1. rhombohedral TiBaO3 in #160, +1.6% biaxial strain in the (11-20) plane, other dimensions held: r2SCAN frequency of the lowest Γ-point optical mode (negative values denote imaginary frequencies) 152.9 cm-1, average high-frequency dielectric constant 5.020, mean long-wavelength refractive index 2.240; vs expt.: unstrained TiBaO3 (P4mm): electronic permittivity = 5.8 (from n squared); unstrained TiBaO3 (perovskite): refractive index = 2.4 (single crystal, n0)